Simulation summary

Q: What does r2SCAN+rVV10 give for Sn3Se5 (Pnma)?
A: The density ρ is 5.61 g/cc, the ΔE vs. competing phases is 31 meV/atom, the E_coh per atom is 3.41 eV per atom and the electronic DOS g(E_F) is 0.10 per eV per atom.

Q: What does r²SCAN give for In2B (P21/m)?
A: The density ρ is 6.11 g/cc, the E_coh per atom is 3.61 eV per atom and the electronic DOS g(E_F) is 0.31 per eV per atom.

Task: estimate the r²SCAN result for Ba3ScInN4 (C2/c).
Answer: density ρ 4.83 g/cc, ΔE vs. competing phases 103 meV/atom, E_coh per atom 4.41 eV per atom and electronic DOS g(E_F) 0.31 per eV per atom

Task: estimate the r2SCAN+U+rVV10 result for CoSn2O6 (P4_2/mnm).
Answer: density ρ 6.68 g/cc and ΔE vs. competing phases 116 meV/atom

Q: What does r²SCAN give for Zr3BN5 (P4/ncc)?
A: The density ρ is 6.46 g/cc, the ΔE vs. competing phases is 209 meV/atom and the E_coh per atom is 6.75 eV per atom.

Q: What does r²SCAN give for Nb6Ga4H (Pm)?
A: The density ρ is 8.23 g/cc, the E_coh per atom is 5.21 eV per atom and the electronic DOS g(E_F) is 0.298 per eV per atom.

Q: What does r2SCAN+rVV10 give for LaHfTaO6 (P2_1/m)?
A: The density ρ is 7.78 g/cc and the E_coh per atom is 7.67 eV per atom.

Task: estimate the r2SCAN+U result for Zn2TiO3 (P-6m2).
Answer: density ρ 4.99 g/cc and electronic DOS g(E_F) 0.293 per eV per atom

Task: estimate the r2SCAN+rVV10 result for Hf2TeO6 (C2/c).
Answer: density ρ 8.59 g/cc, ΔE vs. competing phases 101 meV/atom and E_coh per atom 6.52 eV per atom

Q: What does r²SCAN give for La3Mn2N5 (Immm)?
A: The density ρ is 6.78 g/cc, the E_coh per atom is 5.41 eV per atom and the electronic DOS g(E_F) is 0.18 per eV per atom.

Task: estimate the r²SCAN result for Hf5MnSb2 (I4/mcm).
Answer: density ρ 11.95 g/cc, ΔE vs. competing phases 5 meV/atom, E_coh per atom 5.47 eV per atom and electronic DOS g(E_F) 0.75 per eV per atom

Task: estimate the r²SCAN result for Cu2FeGaS4 (P222_1).
Answer: density ρ 4.33 g/cc, ΔE vs. competing phases 7 meV/atom and E_coh per atom 4.00 eV per atom

Task: estimate the r²SCAN result for BaAl2Si2 (Cmcm).
Answer: density ρ 3.43 g/cc, ΔE vs. competing phases 64 meV/atom, E_coh per atom 4.02 eV per atom and electronic DOS g(E_F) 0.15 per eV per atom

Q: What does r2SCAN+U give for Cu3SnO5 (Pna2_1)?
A: The density ρ is 6.51 g/cc and the ΔE vs. competing phases is 82 meV/atom.

Q: What does r2SCAN+rVV10 give for Mn3ZrS5 (C2/m)?
A: The density ρ is 4.03 g/cc, the ΔE vs. competing phases is 32 meV/atom and the E_coh per atom is 4.83 eV per atom.

Q: What does r²SCAN give for RbKBa3Fe4WO13 (P63mc)?
A: The density ρ is 5.47 g/cc and the E_coh per atom is 5.38 eV per atom.

Task: estimate the r²SCAN result for Fe5CoGaGe (Pmm2).
Answer: density ρ 8.36 g/cc, E_coh per atom 4.43 eV per atom and electronic DOS g(E_F) 0.503 per eV per atom

Q: What does r2SCAN+rVV10 give for RbTlGe2Te3 (P2_13) (treated as non-magnetic)?
A: The density ρ is 5.59 g/cc and the E_coh per atom is 2.99 eV per atom.

Task: estimate the r2SCAN+rVV10 result for BiGaO2(CO3) (Cmcm).
Answer: density ρ 6.49 g/cc, ΔE vs. competing phases 142 meV/atom and E_coh per atom 4.99 eV per atom

Q: What does r2SCAN+D4 give for VZn2 (P6/mmm)?
A: The density ρ is 7.11 g/cc, the ΔE vs. competing phases is 44 meV/atom and the electronic DOS g(E_F) is 0.60 per eV per atom.

Q: What does r2SCAN+rVV10 give for KAlSiSe4 (I222)?
A: The density ρ is 3.41 g/cc, the ΔE vs. competing phases is -37 meV/atom and the E_coh per atom is 3.92 eV per atom.

Q: What does r²SCAN give for Y2MoO5 (P2/m)?
A: The density ρ is 5.56 g/cc, the ΔE vs. competing phases is 34 meV/atom and the E_coh per atom is 6.74 eV per atom.

Task: estimate the r²SCAN result for Cu2GaGe (P-3m1).
Answer: density ρ 7.25 g/cc, ΔE vs. competing phases 55 meV/atom, E_coh per atom 3.66 eV per atom and electronic DOS g(E_F) 0.19 per eV per atom

Task: estimate the r2SCAN+rVV10 result for K2Li10Ca7B48F12 (P4/mmm) (treated as non-magnetic).
Answer: density ρ 2.48 g/cc, E_coh per atom 5.61 eV per atom and electronic DOS g(E_F) 0.007 per eV per atom